RPBE//rev-vdW-DF2 gives the reaction Ni(tmeda)Cl2(g) + CH3CH2OH(g) → Ni(s) + tmeda(g) + CH3CHO(g) + 2 HCl(g) (tmeda: tetramethylethylenediamine) (remark: this method missed its lab check, putting depositions too far uphill) an electronic reaction energy of 1.09 eV, a reaction free energy with each gas at 1 bar (200 °C) of -0.81 eV, a reaction free energy with each gas at 1 bar (300 °C) of -1.13 eV and a reaction free energy with each gas at 1 bar (400 °C) of -1.45 eV.
rev-vdW-DF2 predicts that the reaction MoO2Cl2(g) + 5 SiH2I2(g) → MoSi2(s) + SiCl2(g) + 2 SiO(g) + 5/2 H2(g) + 5 HI(g) + 5 I(g) (remark: this method missed its lab check, putting depositions too far uphill) has an electronic reaction energy of 13.42 eV, a reaction free energy with each gas at 1 bar (200 °C) of 7.90 eV, a reaction free energy with each gas at 1 bar (300 °C) of 6.83 eV and a reaction free energy with each gas at 1 bar (400 °C) of 5.76 eV.
rev-vdW-DF2 predicts that the reaction W((CH3)3CN)2(N(CH3)2)2(g) + 12 HCOOH(g) → W(s) + 24 CO(g) + 27 H2(g) + 2 N2(g) (remark: this method missed its lab check, putting depositions too far uphill) has an electronic reaction energy of 35.69 eV, a reaction free energy with each gas at 1 bar (200 °C) of 2.95 eV, a reaction free energy with each gas at 1 bar (300 °C) of -2.46 eV and a reaction free energy with each gas at 1 bar (400 °C) of -7.91 eV.
rev-vdW-DF2 gives the reaction Ti(C6H6)2(g) + 2 SiH4(g) → TiSi2(s) + C6H6(g) + 3 C2H4(g) + H2(g) (remark: this method missed its lab check, putting depositions too far uphill) an electronic reaction energy of -1.26 eV, a reaction free energy with each gas at 1 bar (200 °C) of -2.41 eV, a reaction free energy with each gas at 1 bar (300 °C) of -2.71 eV and a reaction free energy with each gas at 1 bar (400 °C) of -3.01 eV.